DFT results

The etch step (*O)3SiF + HF(g) + H2O(g) → (*O)2SiF2 + *OH + H2O(g) (HF breaking the Si-O back bond, with H2O as the proton's relay; biaxially strained by +2%) on α-cristobalite SiO2(101) with 4.9 single silanols per nm² (1.70 nm² cell) was studied in rev-vdW-DF2//r2SCAN+rVV10 (remark: not checked against measurements), where its combined adsorption energy E_ads of both molecules in the pre-reaction complex (negative if favourable) equals -1.25 eV, its E_rxn (non-interacting products minus non-interacting reactants) equals 0.02 eV, its energy of reaction for the most favourable site examined, with reactants and products at infinite separation equals -0.34 eV and its ΔE (separated reactants → adsorbed products) equals -0.54 eV.